Calculated properties

Q: What does r2SCAN+rVV10 give for AlCdSrF7 in Pbca?
A: The density is 4.86 g/cm³, the energy above competing phases is 5 meV/atom and the cohesive energy is 4.95 eV/atom.

Q: What does DFT-r2SCAN give for NiCa6NaGe2O12 in R32?
A: The density is 4.23 g/cm³ and the cohesive energy is 5.26 eV/atom.